First-principles data

We ran PET-MAD-S 1.6 (machine-learned potential) on VPd3Cu2 (P4/mmm, tetragonal) and found that its lowest zone-center optical phonon frequency (negative if imaginary) is 84.02 cm^-1.
We ran HSE06 hybrid DFT on SrLaAsS (R3m, rhombohedral) and found that its computed VBM–CBM gap is 1.31 eV.
When V4NiPd (Cmmm, orthorhombic) ((001) biaxial strain, ε = +3%) is calculated with HSE06 hybrid DFT, the computed VBM–CBM gap is 0.00 eV.
We ran HSE06 hybrid DFT on BaSrW2O8 (I-4m2) and found that its mean atomic volume is 18.3 Å^3/atom.
We ran mTASK on AgZn2GaS4 (I-42m, tetragonal) and found that its harmonic average of the effective mass of holes over crystal directions is 0.921 m0.
When V6CO2 (P-31m, trigonal) is calculated with PBEsol+DMFT, the largest long-lived d-shell local moment in the paramagnetic state is 0.221 Bohr magnetons, the maximum equal-time d-shell moment is 1.858 Bohr magnetons and the effective mass enhancement is 1.375.
We ran LDA+U on CsVI3 (P6_3/mmc, hexagonal) (remark: not the ground state) and found that its magnetic moment is 0.60 Bohr magnetons per atom.
We ran MACE-MPA-0 (machine-learned potential) on β-BaHfP2O8 ((0001) biaxial strain, ε = -0.75%) and found that its mean atomic volume is 15.5 Å^3/atom.
We ran HSEsol on Co2VSi3 (P-4m2) and found that its N(E) within ~0.4 eV of EF is 0.319 states/eV per atom.
We ran GGA-PBEsol on Ni2AuAl (P4/mmm, tetragonal) and found that its E_f is -0.41 eV atom⁻¹.
We ran r2SCAN-L on AgCuHfSe3 (Cmcm, orthorhombic) and found that its harmonic average of the effective mass of holes over crystal directions is 0.414 m0.
We ran r2SCAN meta-GGA on GaAl4N2As3 (I-4m2, tetragonal) and found that its mean atomic volume is 16.8 Å^3/atom.
We ran HISS on SrAg5 (P6/mmm, hexagonal) (same cell size and shape as SrMg5) and found that its N(E) within ~0.2 eV of EF is 0.407 states/eV per atom.
When Ba2Ag5AsSe5S (Cm, monoclinic) is calculated with GGA-PBEsol, the harmonic average of the effective mass of holes over crystal directions is 0.866 m0.
We ran TASK on In2Al3As4Bi (R3m, rhombohedral) and found that its electron effective mass m* is 0.09 m0.
We ran DD-RSH-CAM on Al2GaP3 (R3, rhombohedral) and found that its computed VBM–CBM gap is 2.53 eV.
When ordered Hf0.75Ti0.25RhBi (P-43m, cubic) is calculated with GGA-PBEsol (remark: doubtful), the static k value is 27.9.
When Mn3ZnC (Pm-3m, cubic) ((110) biaxial strain, ε = -1.2%) is calculated with MS-B86bl, the mean atomic volume is 12.1 Å^3/atom.
When Ru3Ir (Pmm2) is calculated with r2SCAN+rVV10, the N(E) within ~0.2 eV of EF is 0.766 states/eV per atom, the ⟨vF⟩ is 6.129 10⁵ m/s, the direction-averaged Drude plasma frequency is 8.344 eV and the product of resistivity and electron mean free path, averaged over directions is 4.984 10⁻¹⁶ Ω m².
When BaMg2SeS2 (Immm, orthorhombic) is calculated with GGA-PBEsol, the E_f is -1.64 eV atom⁻¹.
When Cs3Au2I (Immm) (-2% uniaxial strain along [001]) is calculated with HSE06 hybrid DFT, the lowest zone-center optical phonon frequency (negative if imaginary) is 26.38 cm^-1.
When SnSi2C3 (Imm2) is calculated with GAM, the E_f is 0.33 eV atom⁻¹.
We ran AM05 on WNbC2 (Amm2) (remark: doubtful: it includes the strain energy of another functional's geometry) and found that its E_f is -0.19 eV atom⁻¹.
We ran SevenNet-l3i5 (machine-learned potential) on Ba3InO (Pm-3m, cubic) (remark: without LO-TO splitting) and found that its maximum zone-center phonon frequency (no LO-TO splitting) is 101 cm^-1.
When ordered Ba0.25Ca0.75S (Cmmm, orthorhombic) (shear strain of +3% between the [001] and [100] directions) is calculated with r2SCAN meta-GGA, the computed VBM–CBM gap is 2.57 eV.
When ordered In0.2Ga0.4Al0.4P (Imm2, orthorhombic) is calculated with r2SCAN+D3(BJ)-ATM, the mean atomic volume is 21.2 Å^3/atom.
When BeZn2 (I4/mmm, tetragonal) is calculated with HSE06 hybrid DFT, the lowest zone-center optical phonon frequency (negative if imaginary) is 99.53 cm^-1.
We ran HSE06+D3 on solid hydrogen peroxide (HO) (remark: doubtful: two programs disagree under rVV10) and found that its unit cell dimension a is 4.033 angstrom. Measurements on it find a = 4.03, c = 8.04 Å (tetragonal).
When SrCa2As2 (P-3m1, trigonal) ((0001) biaxial strain, ε = +1.2%) is calculated with GGA-PBEsol, the lowest zone-center optical phonon frequency (negative if imaginary) is 97.10 cm^-1, the average high-frequency dielectric constant is 7.590, the long-wavelength index of refraction (isotropic average) is 2.755 and the Δn (ne − no) is 0.121.
When Pd2In3 (P-3m1, trigonal) (uniaxial strain ∥ [11-20]: -1%) is calculated with revTPSS, the N(E) within ~0.2 eV of EF is 0.297 states/eV per atom.
We ran GGA-PBEsol on ZnGa2Se2 (C2/m, monoclinic) (same cell size and shape as HgGa2Se2) and found that its average distance from each atom to its closest neighbor is 2.703 angstrom and its mean Zn-site bond distance (CN = 12) is 3.729 angstrom.
When TiAlB4 (P6/mmm, hexagonal) (1/1 SL) is calculated with HSE06 hybrid DFT (remark: doubtful: it includes the strain energy of another functional's geometry), the E_f is -0.53 eV atom⁻¹.